Computed values

Task: estimate the MS0 result for CuAu-ordered AlGaN2.
Answer: ΔE_mix vs. F-43m AlN and F-43m GaN -1.960 meV/atom

Q: What does MS0 give for Al3 Ga1 N4 [P-43m]?
A: The ΔE_mix vs. F-43m AlN and F-43m GaN is -1.984 meV/atom.